Simulation summary

formula & space group & system & method & remark & result \\
\hline
BiSbTe₃ & R3m, no. 160 & - & LDA & - & bulk modulus 47 GPa \\
Ta₄Co₇Ag & C2/m, no. 12 & - & PBEsol & - & mean distance from the Ag site to its 6 nearest neighbours 2.421 Å \\
GeP & - & 2D form, +1% in-plane biaxial strain & PBEsol & - & computed band gap 1.58 eV \\
ordered InSbS₀.₅Te₂.₅ & - & 2D form & r2SCAN+D3(BJ) & doubtful: it includes the strain energy of another functional's geometry & formation energy -0.23 eV/atom \\
spinel CdAl₂O₄ & - & under uniaxial strain of -1.6% in the [001] direction & HSE06@PBE & - & computed smallest direct gap 4.412 eV \\
TaWPt₂Te₈ & P2/m, no. 10 & - & AM05 & - & formation energy -0.05 eV/atom \\
Hg₃S₂Te & P3m1, no. 156 & - & Stillinger-Weber (force field) & - & lowest optical phonon at the zone centre (negative if imaginary) 37.25 cm⁻¹ \\
Al₅InP₆ & P31m, no. 157 & - & PBEsol & - & elastic constant C13 44.54 GPa; elastic constant C33 165.9 GPa; elastic constant C44 34.05 GPa; Poisson's ratio (Hill average) 0.285; Vickers hardness (empirical estimate) 6.303 GPa; longitudinal speed of sound in a polycrystal 6.989 km/s \\
K₃Cl₂Br & P3̄m1, no. 164 & - & PBE & without LO-TO splitting & highest zone-center phonon frequency 123 cm-1 \\
K₂ReCl₃Br₃ & R3m, no. 160 & [0001]–[11̄00] shear strain: +1.5% & PBE & - & mean distance to the nearest neighbour 2.697 Å; shortest distance from Re to its first shell of neighbours 2.372 Å; longest distance from Re to its first shell of neighbours 2.531 Å \\
ScTeCl & - & 2D form, fixed GaTeCl cell & r2SCAN & - & mean distance to the nearest neighbour 2.445 Å; height between the outermost atoms 6.484 Å \\
YHf2Zr & Pmm2 & +3.6% uniaxial strain along [001] & PBEsol & without LO-TO splitting & highest zone-center phonon frequency 164 cm-1 \\